First-principles data

According to r²SCAN, Ba3Ag3In8 (space group Immm) has a resistivity times mean free path along worst axis of 31.7 ×10⁻¹⁶ Ω m². According to r²SCAN, Ti5CuSb3 (space group #193) has a field gradient Vzz (Cu) of -0.80 ×10²¹ V/m², a field gradient's asymmetry (Cu) of 0.00, a quadrupole coupling size (Cu) of 4.27 MHz, a highest NQR line (Cu) of 2.13 MHz, a field gradient Vzz (Sb) of -6.17 ×10²¹ V/m² and a field gradient's asymmetry (Sb) of 0.87. At the r²SCAN level, BaInGa2 (space group #62) shows a states at the Fermi level of 0.36 per eV per atom. At the r2SCAN with spin–orbit coupling level, RbGaZrBr6 (space group #163) shows a valence spin splitting of 0.00 meV, a valence spin splitting coefficient α of 0.00 eV Å, a conduction spin splitting of 0.00 meV and a conduction spin splitting coefficient α of 0.00 eV Å. At the r²SCAN level, Zr3N2 (space group #71) shows an elastic constant (C11) of 364 GPa, an elastic constant (C12) of 101 GPa, an elastic constant (C13) of 102 GPa, an elastic constant (C22) of 404 GPa, an elastic constant (C23) of 125 GPa and an elastic constant (C33) of 319 GPa. At the r2SCAN+rVV10 level, C15H17IO3 (space group #2) shows an energy above hull of 227 meV/atom, a cohesive energy of 4.74 eV/atom, a density of 1.85 g/cm³ and a formation energy with spin-orbit coupling of -0.144 eV/atom. At the r²SCAN level, Sr2PtAg (space group #123) shows a mean Bader basin volume (Sr) of 19.4 Å³, a mean Bader basin volume (Pt) of 34.1 Å³ and a mean Bader basin volume (Ag) of 34.7 Å³. At the r²SCAN level, Pd2AgS (space group #14) shows a mean Bader basin volume (Pd) of 16.5 Å³, a mean Bader basin volume (Ag) of 17.0 Å³ and a mean Bader basin volume (S) of 15.8 Å³.